Relaxed structures from a DFT study of interstitial O near the interface of amorphous HfO2 on amorphous In2O3

They can include metastable forms and reference structures, such as a clean host or a free molecule. Learned potentials proposed many of the starting structures, and made any amorphous part.

A periodic cell (Hf40In52O159), relaxed in r2SCAN:
251
Lattice="11 0 0 0 11 0 0 0 26.2338" pbc="T T T"
O 10.892 9.491 0.02
O 9.523 7.148 0.24
Hf 7.729 8.158 0.193
O 5.853 9.493 0.225
Hf 5.523 5.528 0.296
O 10.986 4.584 0.427
O 3.856 6.513 0.537
In 9.84 0.243 0.603
O 1.07 0.831 0.574
In 1.787 5.726 0.61
O 7.738 0.871 0.719
O 2.719 3.702 0.987
O 2.802 9.675 1.123
In 5.726 0.367 1.362
In 0.774 2.915 1.424
In 4.361 8.332 1.461
O 3.771 1.289 1.585
O 6.482 7.257 1.649
O 8.675 9.355 1.647
O 9.908 1.992 1.866
In 10.711 8.363 1.93
In 7.933 2.887 2.01
O 5.549 4.656 2.078
O 1.468 7.257 2.113
In 2.125 0.146 2.461
O 6.102 2.046 2.584
In 4.187 3.099 2.672
O 1.025 4.755 2.912
O 8.239 4.749 2.991
O 0.212 10.195 3.134
O 5.593 10.146 3.156
O 1.372 1.953 3.298
In 7.455 9.161 3.286
In 6.486 5.952 3.432
O 4.242 7.485 3.415
In 10.144 5.327 3.583
O 9.906 7.427 3.671
In 2.346 6.444 3.81
In 10.263 1.403 3.881
O 8.235 2.028 4.047
O 3.482 4.503 4.192
In 6.384 0.96 4.532
O 7.061 7.605 4.511
O 2.72 10.566 4.494
O 4.426 2.043 4.6
O 10.414 3.411 4.73
In 1.551 3.592 4.696
In 4.244 9.039 4.861
O 7.907 10.427 4.865
In 0.814 9.645 5.149
O 2.231 8.039 5.296
O 6.443 5.026 5.403
In 8.32 3.583 5.505
O 1.268 5.571 5.593
In 8.887 7.52 5.588
O 10.553 0.511 5.696
O 9.239 5.502 5.671
In 4.831 3.757 5.797
In 3.329 0.922 6.03
O 5.191 10.703 6.11
O 6.734 2.383 6.218
O 1.811 2.403 6.425
O 10.274 8.851 6.442
O 4.61 7.937 6.66
In 8.915 10.506 6.662
In 2.635 6.725 7.004
In 10.737 5.011 7.054
In 6.019 6.362 7.136
O 4.192 5.219 7.232
O 7.579 7.867 7.192
O 1.33 10.451 7.241
O 4.259 2.386 7.414
O 9.616 3.152 7.423
In 0.2 1.585 7.5
O 2.732 10.598 7.649
In 6.032 1.388 7.88
In 5.663 9.361 7.901
O 1.57 4.942 8.13
O 7.364 10.736 8.094
O 10.035 0.101 8.409
O 10.117 6.505 8.398
In 2.96 3.533 8.539
O 7.281 5.159 8.599
O 1.712 7.615 8.622
In 0.245 9.077 8.596
O 4.772 0.025 9.079
In 8.237 7.157 9.104
O 5.929 7.674 9.13
O 1.5 2.026 9.305
In 8.688 3.491 9.351
O 6.651 2.402 9.611
In 2.696 0.285 9.726
O 9.489 8.85 9.727
In 0.775 5.981 9.762
O 10.486 4.291 9.956
In 8.597 10.81 10.01
O 4.034 4.143 10.178
In 6.024 4.488 10.167
O 1.324 9.913 10.405
O 9.319 1.802 10.651
In 5.597 0.862 10.909
O 6.665 10.02 10.914
In 0.341 2.801 11.08
O 7.891 7.298 11.209
In 5.661 8.003 11.184
O 7.836 4.276 11.299
O 3.551 7.408 11.264
O 3.608 1.127 11.416
O 1.668 4.708 11.526
O 0.432 7.125 11.455
O 5.717 5.884 11.727
In 9.665 8.252 11.835
In 1.971 8.57 11.879
In 3.654 5.394 11.968
O 9.037 10.281 12.068
In 8.293 2.608 12.443
O 6.742 1.223 12.543
O 0.951 1.557 12.743
In 7.647 5.856 12.758
O 10.241 3.661 12.869
In 0.212 5.491 12.948
In 3.016 2.262 13.094
O 4.468 3.694 13.124
O 5.831 8.657 13.209
In 7.184 10.256 13.213
O 0.209 9.024 13.296
O 9.488 6.773 13.423
In 10.459 10.96 13.38
O 3.122 9.062 13.554
O 9.271 1.573 14.03
O 7.225 3.527 14.185
O 1.618 3.906 14.212
O 3.969 6.082 14.163
O 3.644 1.013 14.625
Hf 0.123 2.646 14.612
O 6.684 6.05 14.586
O 0.777 6.416 14.744
Hf 4.532 8.089 14.726
O 8.766 9.313 14.668
Hf 5.4 4.329 14.814
In 2.251 10.422 14.829
O 6.899 0.354 15.148
O 0.508 0.541 15.149
Hf 10.445 8.02 15.137
Hf 2.434 5.51 15.529
Hf 7.939 2.213 15.616
O 9.7 3.649 15.653
O 1.208 8.818 15.723
O 3.596 3.86 15.932
O 6.184 8.44 15.856
O 3.868 9.75 16.088
Hf 4.931 0.625 16.201
O 5.904 2.609 16.254
O 9.23 6.541 16.269
O 3.35 7.178 16.343
Hf 7.15 6.844 16.458
Hf 8.087 10.076 16.482
O 9.143 0.837 16.59
O 0.903 2.45 16.605
O 5.704 5.362 16.72
O 10.054 9.371 16.893
Hf 9.404 4.748 17.292
Hf 0.098 0.766 17.404
O 1.744 5.061 17.375
Hf 2.284 8.525 17.393
O 8.047 3.239 17.471
O 6.26 10.728 17.483
O 3.672 1.174 17.635
Hf 2.578 3.128 17.653
O 7.844 8.374 17.766
O 1.533 10.419 17.87
Hf 6.251 3.991 18.01
O 0.67 7.491 18.137
O 7.659 5.62 18.251
O 4.408 3.448 18.556
O 10.616 4.459 18.792
Hf 9.925 8.622 18.807
O 8.494 10.382 18.812
O 10.089 1.563 19.034
O 1.504 1.675 18.955
Hf 6.581 9.673 19.121
O 3.173 9.04 19.212
Hf 2.933 0.153 19.376
Hf 1.218 5.832 19.376
O 5.843 7.835 19.375
O 2.138 3.895 19.639
O 3.16 6.27 19.578
O 9.08 7.182 19.896
O 4.971 10.714 19.91
Hf 0.248 2.931 20.132
O 6.143 4.469 20.086
Hf 7.158 6.402 20.214
O 10.518 9.893 20.24
Hf 8.95 0.598 20.42
Hf 4.099 3.666 20.527
Hf 4.04 7.668 20.523
O 7.212 1.793 20.579
O 0.533 7.41 20.664
O 3.676 1.701 20.779
O 7.199 10.235 21.049
O 0.299 4.91 21.189
O 1.94 10.747 21.212
O 9.59 2.488 21.331
O 8.439 5.131 21.291
Hf 5.634 0.769 21.534
O 5.497 6.648 21.525
Hf 0.864 9.093 21.733
Hf 7.46 3.481 21.82
Hf 9.913 6.527 21.837
O 1.098 2.466 21.994
O 3.209 4.721 21.983
O 7.817 7.596 21.976
O 5.383 2.845 22.145
O 2.803 8.047 22.062
O 9.342 0.117 22.36
O 10.028 8.521 22.634
O 4.265 10.918 22.723
Hf 2.48 1.056 22.824
Hf 8.061 9.555 22.872
Hf 1.328 4.443 23.028
O 6.479 4.766 23.202
O 0.637 6.446 23.234
Hf 10.243 1.785 23.275
Hf 6.537 6.784 23.384
O 6.795 0.308 23.497
O 8.222 2.753 23.49
Hf 4.456 4.393 23.613
O 6.184 8.816 23.637
O 0.822 0.591 23.818
O 3.004 2.818 23.814
O 1.173 9.029 23.823
O 9.18 6.286 23.88
O 10.759 3.655 24.009
O 4.607 6.42 24.015
Hf 2.651 7.303 24.027
O 2.517 5.227 24.502
Hf 5.048 10.296 24.528
Hf 10.487 7.869 24.682
O 8.606 9.027 24.791
O 3.148 0.422 24.866
O 3.545 8.912 24.909
O 9.372 1.108 24.998
Hf 7.447 1.767 25.088
In 9.412 4.769 25.332
O 6.907 6.554 25.436
O 4.978 3.893 25.516
O 5.492 1.142 25.556
O 1.294 7.376 25.613
Hf 1.804 10.076 25.568
In 3.543 2.244 25.871
O 7.868 3.582 26.157

A periodic cell (Hf40In52O159), relaxed in r2SCAN:
251
Lattice="11 0 0 0 11 0 0 0 26.2338" pbc="T T T"
O 10.908 9.49 0.016
O 9.548 7.131 0.235
Hf 7.752 8.132 0.201
Hf 5.633 5.47 0.326
O 5.851 9.46 0.254
O 0.017 4.574 0.417
In 1.839 5.696 0.529
O 3.937 6.439 0.494
In 9.86 0.244 0.614
O 1.083 0.841 0.568
O 7.758 0.872 0.727
O 2.736 3.688 0.996
O 2.802 9.661 1.078
In 5.755 0.344 1.387
In 4.327 8.283 1.376
In 0.784 2.928 1.464
O 3.805 1.28 1.574
O 6.577 7.153 1.617
O 8.716 9.349 1.636
O 9.934 1.975 1.905
In 10.77 8.342 1.915
In 7.964 2.866 2.047
O 5.589 4.623 2.116
O 1.537 7.22 2.057
In 2.14 0.146 2.411
O 6.132 2.028 2.604
In 4.208 3.085 2.674
O 1.017 4.736 2.928
O 8.249 4.7 3.104
O 0.235 10.183 3.133
O 5.714 10.171 3.218
O 1.405 1.941 3.329
O 4.332 7.454 3.343
In 7.575 9.182 3.32
In 6.487 5.977 3.454
In 10.164 5.339 3.633
O 9.969 7.448 3.691
In 2.397 6.404 3.76
In 10.31 1.374 3.937
O 8.275 1.971 4.078
O 3.487 4.507 4.19
O 2.849 10.515 4.315
O 7.139 7.619 4.513
In 6.411 0.947 4.552
O 4.438 2.063 4.586
In 1.553 3.6 4.719
O 10.42 3.394 4.765
In 4.32 9.021 4.791
O 7.988 10.418 4.928
In 0.919 9.623 5.12
O 2.297 7.981 5.204
O 6.433 5.056 5.415
In 8.312 3.603 5.468
O 1.247 5.575 5.597
In 8.959 7.548 5.634
O 9.248 5.516 5.693
O 10.717 0.468 5.753
In 4.837 3.763 5.804
In 3.3 0.921 5.927
O 5.189 10.754 6.131
O 6.725 2.416 6.213
O 1.821 2.432 6.456
O 10.396 8.871 6.496
O 4.641 7.955 6.616
In 8.982 10.511 6.705
O 2.278 10.27 6.811
In 2.624 6.742 6.977
In 10.735 5.008 7.079
In 6.027 6.376 7.139
O 4.186 5.231 7.231
O 7.614 7.871 7.205
O 4.223 2.361 7.386
O 9.619 3.155 7.442
In 0.217 1.623 7.562
In 5.981 1.357 7.836
In 5.633 9.365 7.908
O 1.54 10.743 7.963
O 1.572 4.972 8.143
O 7.331 10.736 8.095
O 9.999 0.14 8.441
O 10.134 6.547 8.393
In 2.955 3.541 8.52
O 7.277 5.155 8.605
O 1.736 7.659 8.616
In 0.24 9.087 8.664
O 4.578 10.988 9.028
In 8.241 7.151 9.111
O 5.903 7.66 9.109
O 1.478 2.115 9.381
In 8.665 3.486 9.351
O 6.59 2.368 9.585
O 9.458 8.869 9.741
In 2.574 0.299 9.823
In 0.781 6.009 9.767
O 10.436 4.351 9.969
In 8.543 10.823 10.017
O 4.009 4.143 10.177
In 5.997 4.475 10.155
O 1.225 9.929 10.573
O 9.292 1.812 10.659
In 5.535 0.845 10.866
O 6.604 10.018 10.854
In 0.314 2.87 11.095
O 7.865 7.302 11.205
In 5.635 8 11.17
O 7.795 4.256 11.295
O 3.523 7.411 11.277
O 3.578 1.129 11.452
O 1.643 4.737 11.537
O 0.398 7.137 11.459
O 5.697 5.886 11.711
In 9.631 8.261 11.847
In 1.944 8.547 11.945
In 3.639 5.395 11.967
O 8.985 10.285 12.082
In 8.251 2.592 12.443
O 6.697 1.205 12.506
O 0.931 1.584 12.73
In 7.623 5.848 12.746
O 10.208 3.674 12.877
In 0.174 5.506 12.951
In 2.998 2.28 13.12
O 4.455 3.704 13.124
O 5.806 8.665 13.199
In 7.149 10.265 13.228
O 0.153 9.027 13.322
In 10.488 10.998 13.291
O 9.455 6.771 13.421
O 3.103 9.073 13.587
O 9.252 1.565 14.018
O 7.204 3.527 14.178
O 1.603 3.898 14.212
O 3.952 6.085 14.161
O 3.628 1.024 14.641
Hf 0.098 2.646 14.613
O 6.668 6.057 14.578
O 0.763 6.427 14.734
Hf 4.517 8.086 14.73
O 8.707 9.264 14.699
Hf 5.384 4.338 14.816
In 2.233 10.439 14.859
O 6.882 0.364 15.146
O 0.48 0.544 15.124
Hf 10.423 8.038 15.142
Hf 2.413 5.513 15.523
Hf 7.926 2.222 15.615
O 9.68 3.652 15.652
O 1.194 8.821 15.726
O 3.583 3.868 15.93
O 6.15 8.439 15.87
O 3.854 9.757 16.103
Hf 4.922 0.628 16.207
O 5.893 2.618 16.256
O 9.226 6.544 16.271
O 3.332 7.177 16.34
Hf 7.144 6.855 16.448
Hf 8.078 10.087 16.483
O 9.127 0.852 16.588
O 0.888 2.441 16.602
O 5.696 5.374 16.715
O 10.056 9.413 16.901
Hf 9.393 4.753 17.293
Hf 0.077 0.76 17.402
O 1.718 5.059 17.366
Hf 2.273 8.528 17.39
O 8.035 3.245 17.471
O 6.254 10.736 17.486
O 3.668 1.187 17.641
Hf 2.563 3.13 17.651
O 7.85 8.384 17.755
O 1.533 10.431 17.859
Hf 6.239 3.999 18.005
O 0.654 7.495 18.127
O 7.651 5.628 18.244
O 4.394 3.463 18.552
O 10.603 4.459 18.795
Hf 9.919 8.629 18.802
O 8.487 10.389 18.819
O 10.081 1.566 19.037
O 1.496 1.68 18.956
Hf 6.579 9.68 19.123
O 3.166 9.054 19.203
Hf 2.928 0.162 19.372
Hf 1.206 5.834 19.366
O 5.845 7.841 19.352
O 2.131 3.902 19.636
O 3.146 6.283 19.551
O 9.07 7.192 19.893
O 4.97 10.717 19.913
Hf 0.242 2.933 20.133
O 6.141 4.466 20.082
Hf 7.157 6.403 20.206
O 10.519 9.9 20.231
Hf 8.947 0.602 20.427
Hf 4.099 3.669 20.524
Hf 4.037 7.675 20.493
O 7.214 1.798 20.588
O 0.523 7.412 20.647
O 3.679 1.706 20.779
O 7.198 10.239 21.056
O 0.294 4.909 21.187
O 1.938 10.758 21.209
O 9.589 2.489 21.341
O 8.439 5.132 21.28
Hf 5.637 0.773 21.534
O 5.493 6.656 21.49
Hf 0.863 9.097 21.713
Hf 7.461 3.487 21.828
Hf 9.915 6.526 21.831
O 1.101 2.468 21.992
O 3.208 4.723 21.979
O 7.815 7.592 21.983
O 2.801 8.067 22.028
O 5.384 2.849 22.149
O 9.349 0.118 22.368
O 10.032 8.52 22.623
O 4.273 10.924 22.726
Hf 2.485 1.061 22.82
Hf 8.069 9.554 22.878
Hf 1.333 4.442 23.019
O 6.474 4.782 23.191
O 0.674 6.457 23.204
Hf 10.248 1.789 23.283
Hf 6.497 6.804 23.362
O 6.806 0.321 23.51
O 8.223 2.773 23.509
Hf 4.458 4.394 23.614
O 6.186 8.834 23.632
O 0.83 0.6 23.827
O 3.008 2.821 23.812
O 1.175 9.04 23.8
O 9.239 6.275 23.879
O 4.573 6.435 23.937
O 10.769 3.658 24.006
Hf 2.648 7.31 23.985
O 2.517 5.225 24.51
Hf 5.056 10.305 24.53
Hf 10.499 7.867 24.67
O 8.619 9.016 24.788
O 3.162 0.428 24.86
O 3.551 8.91 24.887
O 9.381 1.126 25.013
Hf 7.452 1.775 25.103
In 9.431 4.768 25.341
O 6.914 6.56 25.391
O 5.007 3.877 25.505
Hf 1.805 10.08 25.537
O 5.511 1.124 25.576
O 1.313 7.384 25.591
In 3.558 2.24 25.873
O 7.856 3.618 26.195

A periodic cell (Hf40In52O159), relaxed in r2SCAN:
251
Lattice="11 0 0 0 11 0 0 0 26.2338" pbc="T T T"
O 10.908 9.522 0.022
Hf 7.732 8.183 0.22
O 5.842 9.53 0.236
Hf 5.469 5.591 0.253
O 9.529 7.202 0.282
O 10.955 4.613 0.431
O 1.074 0.881 0.54
O 3.798 6.564 0.536
In 9.836 0.26 0.604
O 7.744 0.878 0.708
In 1.739 5.772 0.728
O 2.707 3.744 0.973
O 2.807 9.739 1.085
In 5.734 0.409 1.36
In 0.768 2.931 1.37
In 4.331 8.373 1.455
O 3.785 1.345 1.563
O 6.444 7.315 1.646
O 8.678 9.399 1.669
O 9.907 2.022 1.845
In 10.714 8.434 1.946
In 7.944 2.936 1.99
O 5.534 4.729 2.041
O 1.502 7.392 2.156
In 2.13 0.208 2.415
O 6.112 2.113 2.554
In 4.192 3.17 2.637
O 1.03 4.883 2.873
O 8.228 4.802 2.973
O 0.202 10.284 3.131
O 5.649 10.249 3.204
O 1.382 2.029 3.268
In 7.488 9.227 3.332
In 6.477 6.013 3.413
O 4.252 7.565 3.431
In 10.125 5.393 3.56
O 9.934 7.495 3.698
In 10.282 1.463 3.863
In 2.351 6.556 3.857
O 8.247 2.067 4.032
O 3.489 4.586 4.168
O 2.771 10.608 4.376
In 6.392 1.024 4.513
O 7.111 7.637 4.515
O 4.436 2.117 4.555
In 1.551 3.7 4.641
O 10.415 3.487 4.676
In 4.268 9.108 4.881
O 7.894 10.471 4.943
In 0.86 9.743 5.139
O 6.441 5.07 5.382
O 2.261 8.139 5.369
In 8.314 3.627 5.488
O 1.276 5.667 5.594
In 8.941 7.572 5.621
O 10.574 0.573 5.682
O 9.243 5.542 5.674
In 4.816 3.816 5.781
In 3.287 1.018 5.928
O 6.72 2.427 6.202
O 5.107 10.778 6.167
O 1.809 2.581 6.387
O 10.379 8.902 6.476
O 4.646 7.986 6.672
In 8.979 10.538 6.691
O 1.732 10.941 6.941
In 10.748 5.026 7.041
In 6.039 6.395 7.123
In 2.638 6.773 7.057
O 4.201 5.263 7.234
O 7.616 7.895 7.211
O 4.232 2.395 7.367
O 9.615 3.155 7.39
In 0.247 1.645 7.478
In 5.988 1.375 7.827
In 5.676 9.374 7.957
O 2.127 10.047 8.019
O 1.56 4.937 8.123
O 7.39 10.772 8.102
O 10.176 0.059 8.406
O 10.126 6.505 8.405
In 2.953 3.531 8.515
O 7.285 5.151 8.581
O 1.728 7.546 8.746
In 0.282 9.047 8.685
O 4.669 0.021 9.037
In 8.245 7.137 9.115
O 5.935 7.65 9.133
O 1.52 2.009 9.299
In 8.669 3.458 9.322
O 6.621 2.382 9.568
O 9.485 8.835 9.748
In 2.608 0.22 9.808
In 0.764 5.927 9.791
O 10.472 4.245 9.924
In 8.616 10.787 10.004
In 6.018 4.473 10.14
O 4.027 4.128 10.161
O 9.312 1.764 10.625
O 1.224 9.912 10.632
In 5.58 0.831 10.863
O 6.647 9.994 10.854
In 0.342 2.789 11.07
O 7.886 7.265 11.218
In 5.666 7.971 11.196
O 7.829 4.233 11.274
O 3.555 7.378 11.304
O 3.606 1.092 11.428
O 1.656 4.668 11.527
O 0.409 7.074 11.489
O 5.718 5.846 11.722
In 9.651 8.216 11.865
In 3.652 5.355 11.963
In 1.957 8.495 11.955
O 9.018 10.249 12.084
In 8.284 2.57 12.427
O 6.726 1.19 12.508
O 0.959 1.546 12.721
In 7.644 5.801 12.758
O 10.23 3.622 12.853
In 0.197 5.451 12.973
In 3.024 2.228 13.103
O 4.463 3.668 13.124
O 5.825 8.653 13.21
In 7.179 10.245 13.224
O 0.169 8.982 13.342
In 10.521 10.959 13.288
O 9.469 6.719 13.437
O 3.114 9.023 13.602
O 9.273 1.531 14.009
O 7.228 3.517 14.165
O 1.603 3.88 14.216
O 3.968 6.048 14.168
O 3.645 0.984 14.635
Hf 0.114 2.61 14.613
O 6.67 6.041 14.582
O 0.778 6.4 14.747
Hf 4.538 8.05 14.737
O 8.722 9.23 14.708
Hf 5.394 4.313 14.815
In 2.253 10.395 14.871
O 6.9 0.338 15.143
O 0.503 0.51 15.121
Hf 10.442 8.007 15.155
Hf 2.428 5.488 15.533
Hf 7.941 2.196 15.601
O 9.7 3.627 15.643
O 1.21 8.787 15.753
O 3.593 3.837 15.93
O 6.165 8.414 15.883
O 3.872 9.727 16.118
Hf 4.935 0.603 16.209
O 5.908 2.594 16.242
O 9.241 6.517 16.281
O 3.351 7.149 16.349
Hf 7.16 6.828 16.454
Hf 8.092 10.062 16.486
O 9.143 0.829 16.581
O 0.902 2.409 16.601
O 5.711 5.346 16.718
O 10.07 9.393 16.913
Hf 9.408 4.724 17.291
Hf 0.092 0.727 17.403
O 1.736 5.036 17.375
Hf 2.3 8.498 17.413
O 8.048 3.221 17.46
O 6.27 10.715 17.484
O 3.679 1.162 17.639
Hf 2.577 3.102 17.652
O 7.855 8.358 17.768
O 1.553 10.4 17.87
Hf 6.257 3.977 18.009
O 0.67 7.474 18.149
O 7.665 5.603 18.253
O 4.412 3.436 18.55
O 10.616 4.437 18.794
Hf 9.932 8.609 18.815
O 8.495 10.368 18.819
O 10.095 1.541 19.029
O 1.509 1.652 18.957
Hf 6.584 9.659 19.125
O 3.18 9.023 19.239
Hf 2.939 0.135 19.381
Hf 1.218 5.814 19.38
O 5.846 7.823 19.397
O 2.144 3.877 19.635
O 3.159 6.265 19.573
O 9.086 7.167 19.9
O 4.983 10.716 19.901
Hf 0.256 2.912 20.127
O 6.147 4.461 20.085
Hf 7.162 6.391 20.221
O 10.526 9.878 20.245
Hf 8.955 0.586 20.419
Hf 4.108 3.65 20.521
Hf 4.042 7.642 20.549
O 7.223 1.785 20.575
O 0.539 7.4 20.676
O 3.676 1.688 20.789
O 7.203 10.226 21.052
O 0.308 4.9 21.184
O 1.949 10.728 21.218
O 9.601 2.474 21.326
O 8.446 5.123 21.299
Hf 5.647 0.759 21.532
O 5.505 6.633 21.554
Hf 0.873 9.077 21.746
Hf 7.469 3.471 21.82
Hf 9.918 6.523 21.844
O 1.105 2.451 21.99
O 3.227 4.722 21.962
O 7.827 7.593 21.978
O 5.397 2.837 22.141
O 2.806 8.016 22.092
O 9.352 0.108 22.359
O 10.034 8.515 22.646
O 4.278 10.903 22.714
Hf 2.505 1.055 22.809
Hf 8.068 9.55 22.877
Hf 1.342 4.441 23.018
O 6.498 4.759 23.21
O 0.616 6.426 23.248
Hf 10.263 1.77 23.266
Hf 6.578 6.775 23.406
O 6.805 0.306 23.488
O 8.249 2.755 23.486
Hf 4.466 4.403 23.602
O 6.195 8.809 23.648
O 0.846 0.568 23.812
O 3.014 2.824 23.796
O 1.172 9.003 23.843
O 9.153 6.289 23.892
O 10.785 3.635 24.01
O 4.651 6.414 24.088
Hf 2.656 7.293 24.07
O 2.547 5.226 24.458
Hf 5.059 10.299 24.531
Hf 10.483 7.865 24.705
O 3.17 0.447 24.847
O 8.606 9.033 24.801
O 3.543 8.928 24.912
O 9.387 1.097 24.986
Hf 7.459 1.762 25.078
In 9.414 4.736 25.291
O 5.504 1.159 25.539
O 4.976 3.911 25.513
O 6.932 6.568 25.461
Hf 1.802 10.121 25.531
O 1.272 7.336 25.63
In 3.553 2.275 25.855
O 7.886 3.566 26.134

A periodic cell (Hf40In52O159, charge +1, net moment 1 μB), relaxed in r2SCAN:
251
Lattice="11 0 0 0 11 0 0 0 26.2338" pbc="T T T"
O 10.879 9.506 0.003
O 9.54 7.145 0.244
Hf 7.726 8.133 0.205
Hf 5.686 5.429 0.348
O 5.832 9.443 0.285
O 0.001 4.586 0.434
In 1.847 5.681 0.487
O 3.971 6.383 0.506
In 9.825 0.243 0.618
O 1.065 0.848 0.569
O 7.728 0.896 0.743
O 2.735 3.678 0.994
O 2.762 9.698 1.094
In 4.239 8.271 1.301
In 5.735 0.332 1.4
In 0.777 2.915 1.416
O 3.793 1.271 1.6
O 6.637 7.096 1.639
O 8.685 9.348 1.653
O 9.917 1.988 1.884
In 10.755 8.32 1.869
O 1.554 7.241 1.996
In 7.939 2.854 2.062
O 5.623 4.567 2.136
In 2.131 0.154 2.447
O 6.115 1.998 2.659
In 4.203 3.056 2.71
O 1.069 4.766 2.92
O 8.298 4.678 3.116
O 0.224 10.169 3.079
O 5.658 10.169 3.25
O 1.396 1.955 3.295
O 4.293 7.505 3.297
In 7.498 9.142 3.304
In 6.545 5.91 3.457
In 10.204 5.327 3.642
In 2.413 6.413 3.681
O 10.067 7.447 3.724
In 10.314 1.397 3.896
O 8.278 1.941 4.097
O 3.541 4.508 4.205
O 7.171 7.56 4.511
O 2.707 10.541 4.494
In 6.378 0.91 4.562
O 4.36 1.967 4.652
O 10.448 3.402 4.724
In 1.594 3.596 4.679
In 4.284 9.028 4.782
O 7.927 10.358 4.938
In 0.843 9.571 5.042
O 2.293 7.991 5.195
O 6.489 4.966 5.414
In 8.362 3.571 5.488
O 1.287 5.559 5.584
In 8.989 7.538 5.606
O 10.733 0.46 5.69
In 4.878 3.653 5.81
O 9.304 5.511 5.751
In 3.214 0.851 6.127
O 6.734 2.349 6.214
O 5.118 10.642 6.157
O 1.856 2.595 6.488
O 4.703 7.822 6.539
O 10.415 8.882 6.49
In 9.004 10.56 6.651
In 2.802 6.567 6.776
In 10.804 4.997 7.121
In 6.128 6.293 7.121
O 4.29 5.113 7.241
O 7.678 7.834 7.211
O 9.657 3.117 7.393
In 0.331 1.583 7.52
O 4.23 2.289 7.465
O 1.867 10.894 7.549
In 6.01 1.296 7.839
In 5.733 9.271 7.844
O 7.411 10.709 8.074
O 1.673 5.138 8.163
O 2.061 8.077 8.18
O 10.102 0.11 8.401
O 10.331 6.628 8.448
In 2.97 3.569 8.522
O 7.366 5.136 8.596
In 0.237 9.233 8.579
O 4.701 10.881 8.97
In 8.341 7.132 9.11
O 5.952 7.599 9.089
In 8.67 3.397 9.306
O 2.451 7.321 9.254
O 1.517 2.122 9.365
In 2.648 0.267 9.536
O 6.624 2.355 9.557
O 10.494 4.206 9.842
O 9.518 8.875 9.75
In 0.749 5.861 9.91
In 8.591 10.792 10.026
In 6.036 4.48 10.143
O 4.041 4.158 10.183
O 1.37 9.834 10.33
O 9.3 1.765 10.636
In 5.565 0.781 10.803
O 6.654 9.976 10.839
In 0.326 2.779 11.112
O 7.928 7.251 11.19
In 5.702 7.972 11.151
O 3.587 1.017 11.286
O 7.836 4.242 11.26
O 3.577 7.445 11.353
O 0.427 7.123 11.508
O 1.653 4.712 11.562
O 5.73 5.867 11.721
In 9.655 8.255 11.871
In 1.944 8.598 11.92
In 3.66 5.39 11.983
O 8.974 10.274 12.102
In 8.246 2.576 12.418
O 6.663 1.211 12.469
O 1.032 1.652 12.795
O 10.204 3.672 12.824
In 7.658 5.809 12.764
In 3.095 2.157 12.957
In 0.201 5.494 13.045
O 4.41 3.691 13.129
O 5.817 8.648 13.175
In 7.093 10.278 13.2
O 0.19 9.03 13.312
O 9.466 6.772 13.457
O 3.112 9.103 13.562
In 10.22 10.83 13.66
O 9.241 1.614 14.022
O 7.184 3.519 14.146
O 3.97 6.098 14.168
O 1.492 4.072 14.286
O 3.667 1.023 14.59
Hf 0.131 2.665 14.585
O 6.69 6.038 14.593
Hf 4.514 8.119 14.724
O 8.791 9.384 14.673
Hf 5.37 4.34 14.817
O 0.784 6.513 14.793
In 2.234 10.477 14.815
O 6.88 0.373 15.133
O 0.487 0.571 15.171
Hf 10.451 8.019 15.2
Hf 2.426 5.543 15.55
Hf 7.924 2.25 15.615
O 9.666 3.664 15.634
O 1.191 8.899 15.735
O 6.196 8.472 15.816
O 3.568 3.878 15.929
O 3.855 9.788 16.083
Hf 4.914 0.65 16.202
O 5.887 2.64 16.247
O 9.208 6.562 16.283
O 3.348 7.231 16.337
Hf 7.126 6.861 16.46
Hf 8.055 10.102 16.509
O 9.124 0.856 16.577
O 0.886 2.481 16.598
O 5.674 5.383 16.719
O 10.026 9.386 16.911
Hf 9.385 4.757 17.283
Hf 0.08 0.809 17.421
O 1.736 5.093 17.388
Hf 2.273 8.572 17.387
O 8.026 3.256 17.473
O 6.242 10.759 17.487
O 3.642 1.201 17.624
Hf 2.556 3.155 17.656
O 7.815 8.399 17.764
O 1.499 10.453 17.899
Hf 6.229 4.013 18.012
O 0.655 7.518 18.105
O 7.638 5.638 18.246
O 4.388 3.466 18.559
O 10.599 4.483 18.784
Hf 9.924 8.646 18.826
O 8.474 10.411 18.816
O 10.059 1.601 19.043
O 1.48 1.713 18.957
Hf 6.563 9.705 19.135
O 3.169 9.087 19.197
Hf 2.915 0.191 19.38
Hf 1.2 5.86 19.361
O 5.827 7.868 19.357
O 2.121 3.926 19.646
O 3.137 6.307 19.56
O 9.046 7.219 19.899
O 4.959 10.756 19.913
Hf 0.225 2.965 20.14
O 6.126 4.488 20.086
Hf 7.139 6.424 20.206
O 10.494 9.939 20.249
Hf 8.935 0.624 20.435
Hf 4.083 3.696 20.53
Hf 4.022 7.704 20.494
O 7.2 1.822 20.599
O 0.49 7.457 20.619
O 3.659 1.731 20.792
O 7.184 10.263 21.064
O 0.275 4.937 21.183
O 1.92 10.785 21.211
O 8.423 5.155 21.283
O 9.574 2.513 21.354
Hf 5.621 0.803 21.54
O 5.475 6.679 21.485
Hf 0.845 9.125 21.717
Hf 7.446 3.513 21.837
Hf 9.897 6.55 21.829
O 1.082 2.494 21.999
O 3.189 4.745 21.987
O 7.797 7.612 21.995
O 2.78 8.105 22.023
O 5.368 2.874 22.156
O 9.327 0.145 22.383
O 10.014 8.543 22.628
O 4.257 10.94 22.731
Hf 2.469 1.088 22.822
Hf 8.054 9.575 22.886
Hf 1.315 4.465 23.016
O 6.453 4.811 23.192
O 0.676 6.491 23.18
Hf 10.229 1.815 23.294
Hf 6.459 6.833 23.358
O 6.786 0.352 23.526
O 8.205 2.809 23.528
Hf 4.439 4.417 23.62
O 6.164 8.862 23.638
O 0.813 0.627 23.839
O 2.997 2.84 23.818
O 1.162 9.07 23.803
O 9.249 6.289 23.888
O 4.535 6.466 23.914
O 10.758 3.682 24.019
Hf 2.623 7.337 23.975
O 2.495 5.244 24.518
Hf 5.031 10.323 24.53
Hf 10.483 7.885 24.666
O 8.598 9.027 24.795
O 3.147 0.448 24.86
O 3.53 8.92 24.929
O 9.353 1.156 25.029
Hf 7.425 1.797 25.106
In 9.414 4.782 25.352
O 6.891 6.576 25.384
O 5.012 3.873 25.498
Hf 1.771 10.123 25.537
O 5.491 1.12 25.601
O 1.29 7.388 25.582
In 3.56 2.249 25.878
O 7.809 3.663 26.22
